DFT results

We ran DFT (LDA) on phosphorus replacing nitrogen in Ca1 La2 N1 Sn1 [P2/m, #10] (1 in every 6 substituted) and found that its D(E) averaged from about 0.4 eV below to about 0.4 eV above EF is 0.537 states/eV per atom.
When Rh1 Si3 Y2 [P6₃/mmc, #194] is calculated with DFT-PBEsol, the D(E) averaged from about 0.4 eV below to about 0.4 eV above EF is 0.312 states/eV per atom.
We ran WC on InSnBi [F-43m] (remark: doubtful) and found that its D(E) averaged from about 0.4 eV below to about 0.4 eV above EF is 0.285 states/eV per atom.
We ran DFT-HSE06 on La2 Mg1 Pd2 [P4/mbm, #127] and found that its D(E) averaged from about 0.4 eV below to about 0.4 eV above EF is 0.572 states/eV per atom.